Task: estimate the mBEEF result for TiTaRe3 [Fmm2] (biaxial ε∥ = -3.6%, (001) plane).
Answer: calculated bandgap energy 0.0 eV

Task: estimate the SevenNet-l3i5 (machine-learned potential) result for CaAuAs [P6_3mc] (remark: without LO-TO splitting).
Answer: highest-frequency Γ mode without LO–TO splitting 163 cm⁻¹